Computed values

We ran SOGGA on tetragonal Cd4MgSeTe4 (I-4m2, tetragonal) and found that its calculated direct gap Eg,dir is 0.892 eV.
We ran r²SCAN on Hf2MgN (Cmcm) (on the lattice of Hf2ZnN) and found that its electronic density of states near the Fermi level (within about 0.2 eV) is 0.353 states/eV per atom.
When YHfB4 (P6/mmm) (2 + 2 superlattice) is calculated with SCAN, the average volume per atom is 10.8 Å³ per atom.
We ran GGA-PBEsol on trigonal PtAu2Cu9 (P-3m1, trigonal) and found that its incompressibility is 181 GPa.
When cubic MgRh2In (Fm-3m, cubic) (fixed MgNi2In cell) is calculated with r²SCAN, the nearest-neighbor distance averaged over all atoms is 2.649 angstrom and the average Rh-site bond length (8 nearest neighbors) is 2.649 angstrom.
When PtS2 (R-3m) (-2.4% biaxial strain in the (0001) plane) is calculated with rev-vdW-DF2, the ΔE vs. the undeformed cell is 14.43 meV atom⁻¹ and the average in-plane normal stress (+ tensile, − compressive) is -4.932 GPa.
When hexagonal CdZn2O3 (P6_3mc, hexagonal) is calculated with HSE, the calculated bandgap energy is 1.65 eV.
We ran MACE-MPA-0 (machine-learned potential) on rhombohedral CaGa2Sb2O7 (R32, rhombohedral) and found that its average volume per atom is 16.6 Å³ per atom.